DFT results

1. reaction TaCp(CO)3* → TaCp(CO)2* + CO* on N-terminated ε-TaN(10-11): rev-vdW-DF2 (remark: the saddle has no imaginary mode on a rigid slab; an earlier saddle may be higher) Ta-C bond length in the transition state (breaking bond) 3.56 Å, q_ads(TS), net Bader charge -2.19 e, ZPVE correction to the forward barrier height 0.01 eV
2. the reaction Ta(CH3)3Cl2* → Ta(CH3)2Cl2* + CH3* on Al-terminated Al3Ta(110) precovered with 5.0 C2H5 per nm², 1.4 nm² cell: rev-vdW-DF2 (remark: the barrier may be too high, as the path starts above the reactants' lowest state; a lower path may have been missed; DFT didn't follow the whole path) Ta-C bond length in the transition state (breaking bond) 3.31 Å, transition-state imaginary-mode wavenumber with immobile slab atoms, sign dropped 13 cm-1, q_ads(TS), net Bader charge -0.38 e, ZPVE correction to the forward barrier height -0.02 eV